{"formula": "the gas-phase dissociative ionization e⁻ + HfHF2 → HfHF + F⁺ + 2 e⁻", "xc": "r2SCAN-D4//ωB97X-D3(BJ)", "remark": "not checked against measurements", "thermochemical threshold energy at 0 K [eV]": 24.70}
{"formula": "a-HfO2 (6.7 OH/nm²)", "case": "reaction O-H* + Ru(EtCp)2 → O-Ru(EtCp)* + EtCpH (Ru(EtCp)2 = bis(ethylcyclopentadienyl)ruthenium) at a full inhibitor layer of ethanol (bound by EtOH + OH* → C2H5O* + H2O; 5.9 per nm²), less one molecule per cell,, lateral cell area: 1.19 nm²", "xc": "HSE06-D3(BJ)//r2SCAN+rVV10", "remark": "not checked against measurements; one patch of a glass that a learned potential made", "reaction energy (from the separated reactants to the adsorbed products) [eV]": 1.98, "reaction energy (from the separated reactants to the separated products) [eV]": 2.58}
{"formula": "α-cristobalite SiO2(101) slab terminated with F at an areal density of 4.9 nm⁻²", "case": "etch step (*O)2SiF2 + H2O(g) → (*O)SiF2(OH) + *OH (H2O breaking the Si-O back bond; once the site has reacted with 1 HF), periodic slab with a lateral area of 1.63 nm²", "xc": "r2SCAN+rVV10", "zero-point correction to the activation barrier (from the adsorbed state) [eV]": -0.07, "zero-point correction to the transition-state energy (relative to the separated reactants) [eV]": 0.00, "zero-point correction to the adsorption energy before reaction [eV]": 0.06, "zero-point correction to the reaction energy (from the separated reactants to the product) [eV]": 0.08}
{"formula": "co-substituted Y_Al–O_N pair at the 180° (10-10) DW in wurtzite-phase AlN", "case": "inversion domain boundary of zigzag IDB* type, charge state +1, defect occupying (0.333, 0.667, 0) and (-0.333, 0.333, 0) in paraelectric-cell coordinates, wall area per defect 93 Å², wall advancing as a flat plane", "xc": "HSE06 on r2SCAN+rVV10 geometries", "remark": "not checked against measurements", "barrier for the same area of wall without the defect [eV]": 3.071}
{"formula": "gaseous MoMeF3⁻", "case": "quartet, anion of: trifluoro(methyl)molybdenum", "xc": "ωB97X-D3(BJ)", "Mo-C distance [Å]": 2.143, "shortest Mo-F distance (center to ligand) [Å]": 1.971, "longest Mo-F distance (center to ligand) [Å]": 1.982, "smallest C-Mo-F angle [degrees]": 87, "largest C-Mo-F angle [degrees]": 110, "smallest F-Mo-F angle [degrees]": 85}
{"formula": "β-Si3N4(0001) bearing 6.0 NH2 groups and 6.0 NH groups per nm²", "case": "reaction N-Zr(C5H5)(NMe2)2* + NH3 → N-Zr(C5H5)(NH2)(NMe2)* + HNMe2 (co-reactant's ligand exchange; following N-H* + ZrCp(NMe2)3 → N-Zr(C5H5)(NMe2)2* + HNMe2; the grafted Zr is bonded to one NH of the surface), 1.50 nm² slab cell", "xc": "transition-state theory on ωB97M-V//r2SCAN+rVV10", "remark": "r2SCAN+rVV10 missed its lab check on barriers", "log10 of the rate constant of crossing the barrier in s⁻¹ (from the adsorbed state, 300 °C)": 7.1, "log10 of the rate constant of crossing the barrier in s⁻¹ (from the adsorbed state, 400 °C)": 8.0}
{"formula": "pristine Ru(0001)", "case": "C atom (in C6H6N; bonded to H and 2 C, and to Ru of the surface; C-C 1.43 to 1.44 Å, C-surface Ru 2.49 Å; one of 2 alike) of the adsorbed product of the step aniline → NHPh* + H* (aniline dissociates at a bond to H), coverage = 0.99/nm2", "xc": "r2SCAN+rVV10", "remark": "the product may have lower forms", "bond length C-H [Å]": 1.09, "height above the adsorbate-free surface's top heavy atom [Å]": 2.1}
{"formula": "bare amorphous InGaZnO4", "case": "Cl atom (bonded to Zr, and to In of the surface) of intact adsorbed ZrCl4, coverage 0.86 per nm²", "xc": "r2SCAN ΔSCF on r2SCAN+rVV10 geometries", "remark": "not checked against measurements; one small patch, and a learned potential made the glass", "core-level Cl 2p3/2 binding-energy shift (relative to Cl bonded to Zr in gaseous ZrCl4) [eV]": -1.24, "initial-state part of the Cl 2p3/2 shift (relative to Cl bonded to Zr in gaseous ZrCl4) [eV]": 0.02, "final-state (screening) part of the Cl 2p3/2 shift (relative to Cl bonded to Zr in gaseous ZrCl4) [eV]": -1.26}
{"formula": "AsOF⁺ formation from gas-phase AsOF2 (e⁻ + AsOF2 → AsOF⁺ + F + 2e⁻)", "xc": "PBE0-D3(BJ)//ωB97X-D3(BJ)", "remark": "not checked against measurements", "thermochemical threshold energy at 0 K [eV]": 13.72}
{"formula": "Ga2O3 in the amorphous state", "case": "Ga atom (bonded to 5 O; 3.26 Å from the defect) at an O vacancy holding one H (charge -1; as H on metal; the missing O was bonded to 3 Ga; nearest metals Ga at 1.7 Å, Ga at 1.9 Å, Ga at 2.3 Å, Ga at 3.4 Å and Ga at 3.6 Å)", "xc": "r2SCAN", "remark": "not checked against measurements; a learned potential made the glass; metals trap two of the electrons, and in HSE06 such forms are almost never as stable as charge +1; without the cell's charged background, about 0.2 eV higher per unit of positive charge; with the core hole its sign may differ", "initial-state Ga 1s binding-energy shift (relative to its element's mean in the defect-free film) [eV]": 0.17, "initial-state Ga 1s binding-energy shift (relative to the same atom without the defect) [eV]": -0.13}
{"formula": "the gas-phase ion-pair formation e⁻ + Ge(OH)(dmap) → Ge(dmap)⁺ + OH⁻ + e⁻", "case": "dmap: 1-dimethylamino-2-propoxo", "xc": "PBE0-D3(BJ)//ωB97X-D3(BJ)", "remark": "not checked against measurements", "thermochemical threshold energy at 0 K [eV]": 7.91}
{"formula": "c-Si", "case": "complex of Zn at a substitutional site and a Si vacancy, charge -2, spin 1, about C3v symmetry, nucleus: Zn with 3 Si at 2.38 Å, part of the defect, 3.58 Å from the atom with the most spin", "xc": "PBEsol on HSE06 geometries", "remark": "the isotropic part lacks core polarization", "isotropic ⁶⁷Zn hyperfine coupling a [MHz]": -3.52, "axial ⁶⁷Zn hyperfine coupling b (A∥ = a + 2b) [MHz]": -0.85}